r2SCAN meta-GGA gives orthorhombic Rb2Au3 in Immm a calculated band gap E_g of 0.00 eV.
r²SCAN+U+rVV10 gives monoclinic TlCuScCl6 in C2 a ΔE_f of -1.57 eV per atom.
r²SCAN+rVV10 gives ε-GaTe a formation energy relative to the convex hull of 0.0 meV atom⁻¹, an atomization energy per atom of 3.18 eV per atom, a mass per unit volume of 5.40 g/cm^3 and a ΔH_f (incl. SOC) of -0.405 eV per atom. In experiments on GaTe (C2/m), the formation enthalpy is -78 kJ/mol (298 K, calorimetry). In experiments on GaTe (monoclinic, C2/m), the density is 5.44 g/cm³.
r2SCAN meta-GGA gives orthorhombic ZrNb2C3 in Immm an interband ε_2 averaged over 800–2500 nm of 19.